Simulation summary

Within r2SCAN, Ca2Pd2Pt (C2/c) is found to have an EFG tensor eigenvalue V_zz for Ca of 0.99 ×10²¹ V/m², an asymmetry parameter of the electric field gradient at Ca of 0.81, an absolute value of the nuclear quadrupole coupling constant of calcium of 0.975 MHz, a frequency of the uppermost Ca NQR line of 0.194 MHz, an EFG tensor eigenvalue V_zz for Pd of 11.4 ×10²¹ V/m² and an asymmetry parameter of the electric field gradient at Pd of 0.40.
Within r2SCAN, orthorhombic Sc6FeRh5 (Immm) is found to have an EFG tensor eigenvalue V_zz for Fe of -0.83 ×10²¹ V/m² and an asymmetry parameter of the electric field gradient at Fe of 0.31.
monoclinic Ba4Te3S (P2/c) was studied in r2SCAN+rVV10, where its EFG tensor eigenvalue V_zz for S equals -0.40 ×10²¹ V/m², its asymmetry parameter of the electric field gradient at S equals 0.36, its absolute value of the nuclear quadrupole coupling constant of sulfur equals 0.663 MHz and its frequency of the uppermost S NQR line equals 0.339 MHz.
Within r2SCAN+rVV10, rhombohedral Ba8P3NCl4 (R-3m) is found to have an EFG tensor eigenvalue V_zz for P of 1.29 ×10²¹ V/m², an asymmetry parameter of the electric field gradient at P of 0.49, an EFG tensor eigenvalue V_zz for N of 0.67 ×10²¹ V/m², an asymmetry parameter of the electric field gradient at N of 0.00, an absolute value of the nuclear quadrupole coupling constant of nitrogen of 0.332 MHz and a frequency of the uppermost N NQR line of 0.249 MHz.